First-principles data

DFT-HSE06 predicts that WV$_{4}$Ti [F-43m, #216] (biaxially strained by -1% in the (001) plane) has a calculated band gap E$_{g}$ of 0.00 eV. Measurements on Mg2GeO4 (spinel, Fd-3m) find an optical gap of 5.1 eV (film, spectroscopic ellipsometry). DFT-HSE06 gives Mg$_{2}$GeO$_{4}$ [Imma, #74] (at 8 GPa) a calculated band gap E$_{g}$ of 5.13 eV.